Simulation summary

crystal & space group & method & remark & result \\
\hline
rhombohedral LiCaCl$_3$ & R3c, rhombohedral & DFT-r2SCAN & - & hole mass (harmonic mean over directions) 1.396 m_e \\
SrSnNb2O8 & C2/m & DFT (LDA) & doubtful & hole mass (harmonic mean over directions) 2.458 m_e \\
tetragonal CdZnGeS$_4$ & I-4, tetragonal & DFT-PBEsol & - & hole mass (harmonic mean over directions) 0.433 m_e; shear modulus (Hill average) 23.94 GPa; Young's modulus (Hill average) 60.04 GPa; elastic constant C11 61.97 GPa; elastic constant C12 33.10 GPa \\
Mg4ZnSe5 & I-4m2 & DFT-PBEsol & - & hole mass (harmonic mean over directions) 0.491 m_e; shear modulus (Hill average) 16.95 GPa; Young's modulus (Hill average) 45.77 GPa; elastic constant C11 80.01 GPa; elastic constant C12 28.07 GPa \\
monoclinic CsNaCdO$_2$ & C2/m, monoclinic & DFT-r2SCAN & - & hole mass (harmonic mean over directions) 1.527 m_e \\
rhombohedral Na$_2$HfTeO$_6$ & R-3, rhombohedral & DFT-PBEsol & - & hole mass (harmonic mean over directions) 3.038 m_e; shear modulus (Hill average) 77.35 GPa; Young's modulus (Hill average) 195.9 GPa; elastic constant C11 266.7 GPa; elastic constant C12 75.34 GPa \\
rhombohedral LiInO$_2$ (lithium indium oxide) & R-3m, rhombohedral & DFT-PBEsol & doubtful & hole mass (harmonic mean over directions) 1.110 m_e \\
RbAlSbH & P3m1 & DFT-PBEsol & doubtful & hole mass (harmonic mean over directions) 0.236 m_e \\
orthorhombic Sc$_3$VO$_4$Br$_4$ & Fmm2, orthorhombic & r2SCAN+D3(BJ)-ATM & - & hole mass (harmonic mean over directions) 4.293 m_e; largest spin moment on one atom 1.644 μB; energy of mixing from ScOBr and VOBr in the Pmmn structure 8.869 meV/atom \\
SrAl2C2 & P-3m1 & AK13 & - & hole mass (harmonic mean over directions) 0.516 m_e \\
monoclinic LiVSe$_3$ & Cm, monoclinic & DFT-PBEsol & - & hole mass (harmonic mean over directions) 1.156 m_e; shear modulus (Hill average) 5.36 GPa; Young's modulus (Hill average) 14.80 GPa; Poisson's ratio (Hill average) 0.380; longitudinal speed of sound in a polycrystal 2.603 km/s \\
orthorhombic Mg$_2$AsN$_3$ & Cmc2$_1$, orthorhombic & DFT-PBEsol & - & hole mass (harmonic mean over directions) 1.287 m_e; shear modulus (Hill average) 70.17 GPa; Young's modulus (Hill average) 179.8 GPa; Poisson's ratio (Hill average) 0.281; longitudinal speed of sound in a polycrystal 7.790 km/s \\
monoclinic TlIn$_4$Br$_3$I$_2$ & C2/m, monoclinic & DFT (LDA) & - & hole mass (harmonic mean over directions) 0.260 m_e; energy of mixing from Tl5Br3I2 and In5Br3I2 in the C2/m structure 0.440 meV/atom \\
monoclinic AlGa$_2$NO$_7$ & Cm, monoclinic & r2SCAN+D3(BJ) & - & hole mass (harmonic mean over directions) 2.688 m_e \\
Ge2SO3 & Cm & r2SCAN+rVV10 & - & hole mass (harmonic mean over directions) 0.488 m_e; highest zone-centre vibration of the computed cell 629.4 cm⁻¹; energy of mixing from GeS2 and GeO2 in the P63mc structure 134.0 meV/atom \\
tetragonal Ga$_2$SiS & I-42d, tetragonal & GAM & doubtful & hole mass (harmonic mean over directions) 0.369 m_e \\